Calculated properties

Within BEEF-vdW, orthorhombic GaCoGe (Pnma, no. 62) is found to have a density of states within about 0.4 eV of the Fermi level of 0.625 states/eV per atom.
tetragonal Sn₂Au₂La (P4/nmm, no. 129) was studied in PET-MAD-S 1.6 (machine-learned potential), where its highest zone-centre vibration of the computed cell equals 191.0 cm⁻¹.
Within r²SCAN, rhombohedral Zr₃N (R3̄c, no. 167) is found to have a density of states within about 0.4 eV of the Fermi level of 0.735 states/eV per atom.
Within HSE, monoclinic CsHTe (P2₁/m, no. 11) is found to have a volume of 41.3 Å³/atom.
Within r²SCAN, rock-salt manganese(II) oxide (Fm3̄m, no. 225) (remark: not the ground state) is found to have a net magnetic moment of 2.50 μB/atom.
Within SCAN, orthorhombic Ga₄Pd₂La₂SiGe (Pmm2, no. 25) (periodic 1/1 multilayer) (remark: doubtful: it includes the strain energy of another functional's geometry) is found to have a formation energy of -0.80 eV/atom.
monoclinic Sn₂SeS (Pm, no. 6) (periodic 1/1 multilayer) was studied in GW (G0W0@PBEsol), where its theoretical band gap equals 0.56 eV.
Within TM, tetragonal Rh₂MoW (P4/mmm, no. 123) is found to have a density of states within about 0.4 eV of the Fermi level of 0.594 states/eV per atom.
Sc2HfTiRu2Co2 (P4mm) (1 + 1 superlattice) was studied in SevenNet-l3i5 (machine-learned potential), where its elastic constant C44 equals 28.58 GPa, its Poisson's ratio (Hill average) equals 0.386, its longitudinal speed of sound in a polycrystal equals 5.049 km/s, its transverse speed of sound in a polycrystal equals 2.179 km/s and its elastic Debye temperature equals 293.5 K.
Na2SrSeS (P-3m1) (4 + 4 superlattice) was studied in r²SCAN, where its hole mass (harmonic mean over directions) equals 0.889 m_e.
An atomically thin sheet of ZnPbSe₂ was studied in r²SCAN+rVV10 (remark: doubtful), where its electron affinity equals 2.47 eV.
tetragonal BiMgBaH (P4/nmm, no. 129) was studied in SOGGA, where its volume equals 24.9 Å³/atom.